DFT results

## gas-phase dissociation BEt2Cl⁻ → BEtCl⁻ + C2H5
ωB97M-V//ωB97X-D3(BJ) results
remark: not checked against measurements; the ion is at best metastable
dissociation energy (T = 0 K): 3.22 eV

## amorphous indium gallium zinc oxide with an atomic ratio of In:Ga:Zn = 2:1:1, O atom (bonded to 1 In and 2 Zn; 3.66 Å from the defect) at an O vacancy (charge +2; the missing O was bonded to 3 In and 1 Zn; nearest metals In at 2.2 Å, In at 2.6 Å, Zn at 2.7 Å, In at 2.7 Å and In at 3.3 Å)
LAK on r2SCAN geometries results
remark: such values missed their lab check; a learned potential made the glass; includes a lasting rearrangement of the glass
¹⁷O QCC (C_Q): 3.93 MHz

## Ru(0001) surface with a 1/4 ML p(2×2) oxygen adlayer in hcp hollow sites, Hf atom (bonded to 4 N, and to O of the surface) of intact adsorbed Hf(NMe2)4, coverage 0.99 per nm²
r2SCAN on r2SCAN+rVV10 geometries results
Bader effective charge of hafnium in the ground state: 2.35 e
Hf Bader charge (core-hole state, incl. hole charge): 2.25 e
gain in QTAIM electron population of the adsorbate due to the core hole (exaggerates the charge transfer): 0.82

## θ-TaN (P-6m2), In on Ta's site
DFT (PBEsol) results
remark: not checked against measurements
defect relaxation volume: 4.3 Å^3
slope of the defect formation energy versus biaxial strain in the (001) plane (tensile positive): -130 meV/%
strain derivative of the defect formation energy under uniaxial tension along [100]: -46 meV/%

## Al(CH3CH(CH2)CH3)2Br adsorbed on Al-terminated γ-TiAl(110)
r2SCAN+rVV10//rev-vdW-DF2 results
remark: the same calculation in rev-vdW-DF2 missed its lab check; some starts fell apart, so it may be short-lived; the slab's lower magnetic state isn't used
E_ads (negative if bound): -1.68 eV
formation energy taking Al(s), HBr(g), CH₄(g) and H₂(g) as the reference states: 2.93 eV

## antipolar o-ZrO₂ (100) film (Pbca, freestanding, 5 cation layers thick), indexed on a 10.1 × 5.3 × 5.1 Å cell, bare
r2SCAN+rVV10 results
remark: not checked against measurements; it may have no barrier to the lower form; only metastable
size of the in-plane polar shift between the cation and anion sublattices in the middle of the film: 0.118 Å
out-of-plane polar displacement of cations relative to anions at the film centre (magnitude): 0.016 Å

## Mn(HO₂)₂(H₂O)₄⁺ (aq), octahedral, quintet, ligand bound by 2 O, protonated at O ×2; ligand, in any protonation state: peroxide
B3LYP-D4/C-PCM with no outer waters results
r(O–H) for the most positive H: 0.973 Å
vibrational zero-point energy: 347.7 kJ/mol
CN_Mn: 6

## bare Cu(111) against SiOCH (modelled by methylated amorphous SiO₂ with 2.8 Si-CH₃ and 1.4 OH per nm²), initial uptake of RuO4 after the inhibitor pyrrole (100 Pa; a layer with a one-molecule gap in each cell wherever it stays), precursor at 10 Pa
transition-state theory on r2SCAN+rVV10 (no better than guessing on published processes) results
remark: this method missed its lab check on sticking probabilities; first steps on ideal surfaces, not a film's selectivity; one patch of a glass that a learned potential made; the slab may have a lower form; this approach missed its lab check on selectivity; uptake on Cu(111) is rough; uptake on SiOCH may be too low
log10 of the ratio of the uptake rate on Cu(111) to that on SiOCH at 150 °C: 13.2
log10 of the ratio of the uptake rate on Cu(111) to that on SiOCH at 250 °C: 11.5
log10 of the ratio of the uptake rate on Cu(111) to that on SiOCH at 350 °C: 10.2

## amorphous SiO₂/amorphous InGaZnO₄ heterostructure, Si atom (bonded to 4 O at 1.57 to 1.70 Å; 2.1 Å from the defect's centre; 1.2 Å into the amorphous SiO2 from the interface) at an O vacancy with added 2 H (charge +4; 0.8 Å into the amorphous SiO2 from the interface) in a stack
HSE06 ΔSCF results
remark: atoms' shifts narrowly missed their lab check; one small model of the interface; includes a wider rearrangement of the stack; the passivant doesn't stay bonded at the defect; the frozen core made Si's shifts 12% too large in test molecules
Si 2p binding energy shift relative to the average inside the defect-free amorphous SiO₂: 1.20 eV

## gaseous AlCl3(PMe3), name: trichloro(trimethylphosphine)aluminium
ωB97M-V//ωB97X-D3(BJ) results
remark: the ion is at best metastable
Al-centred 3s character of the orbital holding the additional electron in the fragmented anion: 37 %
Al-centred 3p character of the orbital holding the additional electron in the fragmented anion: 31 %
Cl-centred 3p character of the orbital holding the additional electron in the fragmented anion: 24 %
contribution from outside the free atoms' occupied shells to the added electron's orbital in the fragmented anion: 6 %
r_rms of the excess-electron orbital (fragmented anion): 2.0 Å

## 4H-SiC(0001), with one H on each top Si atom, after adsorbing 4.1 HF per nm², 0.98 nm² cell
r2SCAN+rVV10 results
remark: a rebuilt layer, which a real surface needn't reach; on the hexagonally stacked one of this polytype's two terraces
Q_Bader (mean) of added H bound to 1 Si: -0.70 e
mean bonded H-Si interatomic distance, added H attached to 1 Si: 1.480 Å

## amorphous indium gallium zinc oxide with an atomic ratio of In:Ga:Zn = 1:1:4, O atom (bonded to 1 In, 1 Ga and 1 Zn; 3.04 Å from the defect) at an O vacancy (charge 0; the missing O was bonded to 1 In, 1 Ga and 1 Zn; nearest metals In at 1.1 Å, Zn at 1.8 Å, Ga at 2.9 Å, Zn at 3.1 Å and Zn at 3.3 Å)
DFT (r2SCAN) results
remark: such values missed their lab check; a learned potential made the glass
¹⁷O QCC (C_Q): 4.09 MHz
electric field gradient asymmetry parameter: 0.68